First-principles data

AM05 gives Au$_4$CuSi [P4/mmm] a density of states within about 0.2 eV of the Fermi level of 0.363 states/eV per atom.
HSE06 predicts that PtY$_3$Zn$_2$ [P$\bar{3}$m1] has a density of states within about 0.2 eV of the Fermi level of 0.509 states/eV per atom.
r2SCAN+rVV10 predicts that O$_2$P$_2$Pt [R$\bar{3}$m] (at 3 GPa) has a density of states within about 0.2 eV of the Fermi level of 0.197 states/eV per atom.
PBEsol predicts that Cs$_2$F$_6$NaZn [Fm$\bar{3}$m] (at 8 GPa) (remark: doubtful: the average over energy may be far from the value at the Fermi level itself, and can even change the other way) has a density of states within about 0.2 eV of the Fermi level of 1.070 states/eV per atom.